DFT results

Task: estimate the LDA result for VGeAs in I4mm.
Answer: lowest Γ-point phonon frequency excluding acoustic modes (imaginary reported as negative) 169.1 cm⁻¹

Task: estimate the PBEsol result for Cs4AuCuAs2 in C2/m (at 4 GPa).
Answer: lowest Γ-point phonon frequency excluding acoustic modes (imaginary reported as negative) 49.82 cm⁻¹

Task: estimate the r2SCAN result for CrB-type niobium monoboride in Cmcm, no. 63 ((010)-plane biaxial strain: +1.5%).
Answer: lowest Γ-point phonon frequency excluding acoustic modes (imaginary reported as negative) 209.5 cm⁻¹

Q: What does rev-vdW-DF2 give for SnCl4 (stannic chloride) in P-43m, no. 215?
A: The lowest Γ-point phonon frequency excluding acoustic modes (imaginary reported as negative) is 79.10 cm⁻¹.

Q: What does HISS give for MnZnGa in P4/nmm, no. 129 (remark: doubtful)?
A: The lowest Γ-point phonon frequency excluding acoustic modes (imaginary reported as negative) is 62.80 cm⁻¹.

Q: What does r2SCAN give for Mg4NiRh in Cmmm?
A: The lowest Γ-point phonon frequency excluding acoustic modes (imaginary reported as negative) is 135.7 cm⁻¹.

Q: What does r2SCAN give for CaMnS2O8 in C2/m (remark: doubtful: two programs disagree under PBEsol)?
A: The lowest Γ-point phonon frequency excluding acoustic modes (imaginary reported as negative) is -40.38 cm⁻¹.

Task: estimate the PET-OMat-S (machine-learned potential) result for InGaAlN3 in Pmm2, no. 25.
Answer: lowest Γ-point phonon frequency excluding acoustic modes (imaginary reported as negative) 84.88 cm⁻¹, orientation-averaged phonon thermal conductivity at room temperature 54.06 W/(m K) and average lattice thermal conductivity of the isotopically pure crystal at room temperature 55.32 W/(m K)

Task: estimate the PET-MAD-S 1.6 (machine-learned potential) result for In6GaAs7 in R3m.
Answer: lowest Γ-point phonon frequency excluding acoustic modes (imaginary reported as negative) 24.43 cm⁻¹, orientation-averaged phonon thermal conductivity at room temperature 15.11 W/(m K), basal-plane (⊥ c) lattice thermal conductivity at room temperature 15.14 W/(m K), κph ∥ c at room temperature 15.06 W/(m K) and average lattice thermal conductivity of the isotopically pure crystal at room temperature 15.15 W/(m K)

Task: estimate the PBEsol result for YScPd2 in Fm-3m, no. 225.
Answer: lowest Γ-point phonon frequency excluding acoustic modes (imaginary reported as negative) 70.03 cm⁻¹ and electron mean free path at room temperature 6.482 nm

Q: What does HSE06 give for W2N (ditungsten nitride) in P6_3/mmc, no. 194 ((10-10)-plane biaxial strain: +4.5%)?
A: The lowest Γ-point phonon frequency excluding acoustic modes (imaginary reported as negative) is 48.29 cm⁻¹.

Task: estimate the PBEsol result for hcp Au in P63/mmc (+1% uniaxial strain along [11-20], other dimensions held).
Answer: lowest Γ-point phonon frequency excluding acoustic modes (imaginary reported as negative) 37.44 cm⁻¹